DFT results

Crystal & Symmetry & System & Method & Remark & Result & expt. \\
\hline
ReB$_{2}$ (rhenium diboride) & P6$_{3}$/mmc & at p = 8 GPa & PBE & - & DOS near E$_{F}$ (about ±0.4 eV) 0.350 states/eV per atom & - \\
rock-salt TiC & Fm-3m & - & PBEsol & without LO-TO splitting & highest Γ-point phonon frequency 541 cm^-1 & - \\
Zn$_{4}$ZrN$_{2}$As$_{2}$ & P4/mmm & - & MACE-MPA-0 (machine-learned potential) & - & E$_{f}$ -0.26 eV/atom & - \\
GeSi$_{2}$O$_{6}$ & C2 & under uniaxial strain of +1% in the [010] direction & PBE & - & unit-cell parameter a 8.797 Å; b 5.054 Å; c 5.568 Å; theoretical density 3.016 g/cm^3; avg. NN distance r$_{NN}$ 1.645 Å; shortest O–neighbor distance in the first coordination shell 1.628 Å & - \\
TiNbAl$_{2}$ & Pmmm & in the TiWAl$_{2}$ lattice & PBEsol & - & avg. NN distance r$_{NN}$ 2.717 Å; Nb-site bond length averaged over the 12 nearest neighbours 2.792 Å & - \\
ScGa$_{2}$AlN$_{4}$ & Pm & - & PET-OMAD-S+D3(BJ) (machine-learned potential) & without LO-TO splitting & highest Γ-point phonon frequency 749 cm^-1 & - \\
ordered Si$_{0.5}$Ge$_{0.5}$ & Imm2 & - & MACE-MPA-0 (machine-learned potential) & - & polycrystalline shear modulus in the Voigt-Reuss-Hill approximation 43.90 GPa; E$_{Hill}$ 110.9 GPa & - \\
Pt$_{2}$Ru$_{2}$GeSi$_{3}$ & Pm & - & r2SCAN & - & unit-cell parameter a 5.668 Å; b 3.201 Å; c 6.390 Å; theoretical density 10.73 g/cm^3; avg. NN distance r$_{NN}$ 2.425 Å; β (conventional cell) 90.16 ° & - \\
Cs6OCl4 & R-3c & +1.6% uniaxial strain along [11-20], other dimensions held & PBEsol & - & avg. NN distance r$_{NN}$ 3.059 Å; shortest O–neighbor distance in the first coordination shell 2.815 Å; d$_{max}$ from O to its first coordination shell 2.825 Å & - \\
GaN (gallium nitride) & - & - & LDA & - & one-third of the trace of the high-frequency dielectric tensor 5.794; long-wavelength refractive index n$_{∞}$ averaged over polarisation directions 2.407 & electronic permittivity 5.35 (hexagonal, 298 K), refractive index 2.33 (hexagonal, at 1240 nm, at 1 eV) \\
MgZn3S4 & P3m1 & - & MACE-MPA-0 (machine-learned potential) & - & lowest zone-centre optic mode frequency (negative when imaginary) 52.70 cm^-1 & - \\
GdCu$_{5}$ & P6/mmm & - & PBEsol & - & electronic DOS g(E$_{F}$) 0.618 states/eV per atom; near-E$_{F}$ spin polarization 7.81 %; maximum spin magnetic moment on a single atom 6.955 Bohr magnetons & - \\